Within r²SCAN+rVV10//rev-vdW-DF2, Mo(CH3C(CH2)(CH3)N)((CH3)3CN)Cl2 adsorbed on Mo(110) precovered with 6.8 N per nm² (slab cell with a surface area of 1.75 nm²) (remark: the same calculation in rev-vdW-DF2 missed its lab check on clean surfaces; the surface itself rearranges; the layer rearranges into a higher form than its reference, and a lower one may exist) is found to have an E_f [Mo(s)/CH4(g)/NH3(g)/HCl(g)/H2(g) references] of 2.75 eV and an E_ads − E_ads(clean surface), positive if weaker of 2.74 eV.

Within optB88-vdW//rev-vdW-DF2, Co(CH3CH(CH3)NCHCNCH(CH3)CH3)(iPr-dad) adsorbed on Si-terminated CoSi2(111) (iPr-dad: 1,4-diisopropyl-1,4-diazabutadiene) (remark: the same calculation in rev-vdW-DF2 missed its lab check; close to its periodic image, so may depend on the cell's size) is found to have a formation energy taking Co(s), CH4(g), NH3(g) and H2(g) as the reference states of 11.91 eV.

Within DD-PBE0, F on O's site in amorphous In-Ga-Zn oxide (In:Ga:Zn = 4:2:3) (at an O site originally bonded to In at 2.07 Å, In at 2.10 Å, In at 2.17 Å, Fermi level at the conduction band minimum, against ½F2 and ½O2) (remark: a learned potential made the glass; not checked against measurements; one site in one model; the ion has left its site, so it's more like an interstitial near a neutral vacancy) is found to have an energy of formation for charge state -1 of -0.14 eV.

cyclo[CH(SiCl2)CHCHCHCH] adsorbed on Si-terminated C49-TiSi2(021) (axes a < c < b) was studied in RPBE//rev-vdW-DF2 (remark: the same calculation in rev-vdW-DF2 missed its lab check), where its formation energy (gas-phase reference states: HCl, SiH4, CH4, H2) equals 5.29 eV.

amorphous indium zinc oxide (1:3 In:Zn) with one O replaced by F (O site, host d(O–Zn) = 1.93, 1.96, 2.19 Å and d(O–In) = 2.17 Å, E_F = E_CBM, μ = ½E(F2) and ½E(O2)) was studied in HSE06 (relaxed in HSE06) (remark: a learned potential made the glass; not checked against measurements; one site in one model), where its energy of formation for charge state +1 equals -1.22 eV and its energy of formation for charge state -1 equals 0.57 eV.

Within optB88-vdW//rev-vdW-DF2, the CH3C(O)NCH adsorbate on Ir(111) (remark: the same calculation in rev-vdW-DF2 missed its lab check) is found to have a formation energy (gas-phase reference states: CH4, NH3, H2O, H2) of 3.09 eV.

Within HISS, interstitial F in amorphous InGaZnO4 of low density (5.24 g/cm³) (at a site where it rests at charge -1 as a fluoride ion, with F bonded to Zn at 1.96 Å, Zn at 1.98 Å, Fermi level at the conduction band minimum, against ½F2) (remark: a learned potential made the glass; not checked against measurements; one site in one model) is found to have an energy of formation for charge state -1 of -4.19 eV.

Within RPBE//rev-vdW-DF2, Al(CH3)3F adsorbed on Al-terminated Al3Ta(110) (remark: the same calculation in rev-vdW-DF2 missed its lab check) is found to have a formation energy taking Al(s), CH4(g), HF(g) and H2(g) as the reference states of 0.21 eV.

a-In-Ga-Zn-O (In:Ga:Zn = 4:1:1) containing an F_i defect (site of a threefold-coordinated fluoride anion at charge -1, F–In distances of 2.16, 2.26 and 2.38 Å, Fermi energy at the conduction band edge, with respect to ½F2) was studied in HISS (remark: a learned potential made the glass; not checked against measurements; one site in one model), where its energy of formation for charge state -1 equals -3.38 eV.

Within optB88-vdW//rev-vdW-DF2, CH2OH adsorbed on Rh(111) with an Cl precoverage of 7.0 nm⁻² (slab cell with a surface area of 1.01 nm²) (remark: the same calculation in rev-vdW-DF2 missed its lab check on clean surfaces) is found to have a formation energy referenced to gas-phase CH4, H2O and H2 of 1.33 eV and an E_ads − E_ads(clean surface), positive if weaker of 0.46 eV.

amorphous indium zinc oxide (1:1 In:Zn) with one O replaced by F (O site originally coordinated by Zn (1.96 Å) and two In (2.02, 2.14 Å), E_F at the CBM, referenced to ½F2 and ½O2) was studied in r²SCAN (remark: a learned potential made the glass; not checked against measurements; one site in one model; in a larger cell the conduction band may take its electrons), where its energy of formation for charge state -1 equals 0.69 eV.

cyclo[C(C(C)(CH2))CHCHC(CH2)CHCH]* on Ru(0001) was studied in optB88-vdW//rev-vdW-DF2 (remark: the same calculation in rev-vdW-DF2 missed its lab check), where its formation energy referenced to gas-phase CH4 and H2 equals 7.99 eV.

Within RPBE//rev-vdW-DF2, Ni(CH3N(CH3)CH2C(CH3)O) adsorbed on Ni(111) (remark: the same calculation in rev-vdW-DF2 missed its lab check) is found to have an E_f [Ni(s)/CH4(g)/H2O(g)/NH3(g)/H2(g) references] of 6.68 eV.

Within HSE06 (relaxed in HSE06), an interstitial O2 molecule in amorphous In-Ga oxide (In:Ga = 1:1) (at a site beside a void where it rests at charge 0 as a triplet O2 molecule, with O bonded to no metal, and O bonded to no metal, Fermi level at the conduction band minimum, against O2 gas) (remark: a learned potential made the glass; not checked against measurements, and a related check on crystals missed; without dispersion; one site in one model) is found to have an energy of formation for charge state 0 of 1.20 eV, an energy of formation for charge state -1 of 0.50 eV and an energy of formation for charge state -2 of -0.33 eV.

a single N-for-O substitution in an amorphous oxide with cation composition In:Ga:Zn = 3:1:1 (O site originally coordinated by Ga (1.83 Å) and two In (2.07, 2.20 Å), E_F at the CBM, referenced to ½N2 and ½O2) was studied in HISS (remark: a learned potential made the glass; not checked against measurements, and a related check on crystals missed; a single hole may be bound too weakly; one site in one model), where its energy of formation for charge state 0 equals 4.49 eV.

RuH adsorbed on Ru/Si-terminated CsCl-type RuSi(110) was studied in optB88-vdW//rev-vdW-DF2 (remark: the same calculation in rev-vdW-DF2 missed its lab check), where its formation energy referenced to solid ruthenium and H2 gas equals 1.34 eV.